Computed values

According to r²SCAN, an O atom (bonded to 3 In and 1 Zn; 2.75 Å from the defect) at an O vacancy holding two H (charge 0; as two H on metals; the missing O was bonded to 3 In and 1 Ga; nearest metals Ga at 1.7 Å, In at 2.1 Å, In at 2.3 Å, In at 2.6 Å and Zn at 3.4 Å) in InGaZnO4 in the amorphous state (remark: such values missed their lab check; a learned potential made the glass) has a quadrupole coupling C_Q of ¹⁷O of 3.45 MHz and a field-gradient asymmetry η of 0.16.